First-principles data

compound, symmetry, case, functional, surface energy [J/m2]
Cu3NbTe4 (100) surface, "I-42m, tetragonal", -, DFT (r2SCAN), 0.2
Sr3Au4Ga4 (112) surface, "Immm, orthorhombic", -, DFT (r2SCAN), 0.8
Zr4SiAs (332) surface, "P4/mcc, tetragonal", -, DFT (r2SCAN), 1.9
Sc4Mg3Cu (100) surface, "Im-3m, cubic", -, DFT (r2SCAN), 1.2
Hf2NbC2 (010) surface, "C2/c, monoclinic", -, DFT (r2SCAN), 2.7
Ta3Ge, P42/n, (110) surface, DFT (PBEsol), 2.2
ZrRhZn (010) surface, "Cmcm, orthorhombic", -, DFT (r2SCAN), 1.7
Ba2Ag5Sn3 (111) surface, "P4mm, tetragonal", -, r2SCAN+rVV10, 0.8
WRu2 (118) surface, "I41/amd, tetragonal", -, DFT (r2SCAN), 2.9
Na2MoO4, Fd-3m, (310) surface, DFT (r2SCAN), 0.6
CuSn2As3 (110) surface, "Cc, monoclinic", -, r2SCAN+rVV10, 0.8
RhBe (100) surface, "Pm-3m, cubic", -, DFT (r2SCAN), 2.4